Compound, Symmetry, Method, Compression modulus [GPa]
ZnRe3Zr2, P63/mmc, r²SCAN, 223